Al7BN8 in Cm, Re on B's site, an ordered alloy | DD-RSH-CAM | distance from the Re atom to its nearest neighbour, N (charge -2): 2.22 Å | displacement of the Re atom from the lattice site (charge -2): 0.50 Å | distance from the Re atom to its nearest neighbour, N (charge -4): 2.18 Å | displacement of the Re atom from the lattice site (charge -4): 0.39 Å